an excess oxygen atom in a-Ru80P20 (lowest-energy site, averaged over cells) was studied in DFT (r2SCAN) (remark: a most stable site has a host atom moved to another place, and a lower one may have been missed; a learned potential made the glass), where its minimum O–host separation equals 1.96 Å and its coordination number of O equals 4.